Relaxed structures from a DFT study of GaAlAs2 (P-4m2) with Cd on 12.5% of the Al sites (1.4×10²¹ cm⁻³); ordered alloy, periodic array of neutral dopants, at the undoped r2SCAN lattice

They can include metastable forms, forms that only their symmetry keeps from distorting, and reference structures, such as a clean host or a free molecule. Many lattices were held, and may come from another functional.

A doped cell (Al7CdGa8As16), relaxed in r2SCAN on the undoped crystal's lattice:
{"group": "I-42m", "cell": {"a": 11.354, "c": 11.338}, "sites": [["Al", "2a", 0, 0, 0], ["Al", "4c", 0, 0.5, 0], ["Al", "8i", 0.2487, 0.2487, 0.0014], ["As", "8i", 0.1237, 0.1237, 0.1255], ["As", "8i", 0.1313, 0.1313, 0.6311], ["As", "16j", 0.1235, 0.374, 0.3767], ["Cd", "2b", 0, 0, 0.5], ["Ga", "16j", 0.0016, 0.2513, 0.7515]]}
